{"formula": "9R-barium germanate", "xc": "DFT-r2SCAN", "energy of formation [eV/atom]": -2.41}
{"formula": "RbLa2Ti2NbO10", "sg": "P4mm, No. 99", "xc": "DFT-r2SCAN", "energy of formation [eV/atom]": -3.34}
{"formula": "Ce2B3C2", "sg": "Cmmm, No. 65", "xc": "DFT-PBE", "energy of formation [eV/atom]": -0.46}
{"formula": "WMnCo6", "sg": "P-6m2, No. 187", "xc": "DFT-r2SCAN", "energy of formation [eV/atom]": 0.14}
{"formula": "Cs2CrMoCl6", "sg": "P-1, No. 2", "xc": "r2SCAN+U", "energy of formation [eV/atom]": -1.67}
{"formula": "CsPbScO4", "sg": "P2_1/m, No. 11", "xc": "r2SCAN+rVV10", "energy of formation [eV/atom]": -2.20}
{"formula": "MgBeB2C", "sg": "Pnma", "xc": "DFT-PBE", "energy of formation [eV/atom]": -0.04}
{"formula": "MnCo3B2", "sg": "Fmm2, No. 42", "xc": "DFT-r2SCAN", "energy of formation [eV/atom]": -0.26}
{"formula": "CsAgCd2Te3", "sg": "Ama2, No. 40", "xc": "r2SCAN+rVV10", "energy of formation [eV/atom]": -0.59}
{"formula": "ThUSb2N2", "sg": "P4/nmm, No. 129", "xc": "DFT-r2SCAN", "energy of formation [eV/atom]": -1.33}
{"formula": "RbMnCl4", "sg": "Pm", "xc": "DFT-PBE", "energy of formation [eV/atom]": -1.36}
{"formula": "PbHgF3", "sg": "I4/mmm, No. 139", "xc": "DFT-HSE06", "energy of formation [eV/atom]": -1.88}
{"formula": "Ca2VN3", "sg": "C2/c", "xc": "DFT-r2SCAN", "energy of formation [eV/atom]": -1.41}
{"formula": "cubic sodium selenoantimonate", "xc": "r2SCAN+rVV10", "energy of formation [eV/atom]": -0.88}
{"formula": "mercury sulfide", "sg": "P3_221, No. 154", "xc": "DFT-PBE", "energy of formation [eV/atom]": -0.16, "experimental value": "formation enthalpy = -0.301 eV/atom (cinnabar, red form)"}
{"formula": "thorium nitride iodide", "sg": "R-3m, No. 166", "xc": "r2SCAN+rVV10", "energy of formation [eV/atom]": -1.96}
{"formula": "LiRuO3", "sg": "P6_322, No. 182", "xc": "DFT-r2SCAN", "energy of formation [eV/atom]": -1.44}
{"formula": "CsMnAs", "sg": "P4/nmm, No. 129", "xc": "DFT-PBE", "energy of formation [eV/atom]": -0.35}
{"formula": "Sb2SeS2", "sg": "Pnma, No. 62", "xc": "r2SCAN+rVV10", "energy of formation [eV/atom]": -0.31}
{"formula": "Tl4WO5", "sg": "Cc, No. 9", "xc": "DFT-r2SCAN", "energy of formation [eV/atom]": -1.41}
{"formula": "cobalt metaborate", "sg": "Pc, No. 7", "xc": "r2SCAN+U", "energy of formation [eV/atom]": -2.26}
{"formula": "MoF4", "sg": "Im-3m", "xc": "r2SCAN+U", "energy of formation [eV/atom]": -2.55}
{"formula": "HoBi2O4Br", "sg": "P4/mmm, No. 123", "xc": "DFT-PBE", "energy of formation [eV/atom]": -1.98}
{"formula": "LiGdSi", "sg": "P-62m, No. 189", "xc": "DFT-PBE", "energy of formation [eV/atom]": -0.59}
{"formula": "CsPb2O4", "sg": "P2/m, No. 10", "case": "no spin", "xc": "DFT-r2SCAN", "energy of formation [eV/atom]": -1.11}
{"formula": "LaAuS2", "sg": "P6_3/mmc, No. 194", "xc": "DFT-r2SCAN", "energy of formation [eV/atom]": -1.52}
{"formula": "Cs2CeI4Br2", "sg": "I4/mmm, No. 139", "xc": "r2SCAN+rVV10", "energy of formation [eV/atom]": -1.71}
{"formula": "Rb2MnBr6", "sg": "Fm-3m", "xc": "r2SCAN+rVV10", "energy of formation [eV/atom]": -1.39}
{"formula": "LiB4F13", "sg": "P1, No. 1", "xc": "DFT-r2SCAN", "energy of formation [eV/atom]": -3.04}
{"formula": "BeAlCrO4", "sg": "Pnma", "xc": "r2SCAN+U", "energy of formation [eV/atom]": -2.93}
{"formula": "CrZrF6", "sg": "P-1, No. 2", "xc": "r2SCAN+rVV10", "energy of formation [eV/atom]": -3.52}
{"formula": "Ba2TeO3", "sg": "Imm2, No. 44", "xc": "r2SCAN+rVV10", "energy of formation [eV/atom]": -2.23}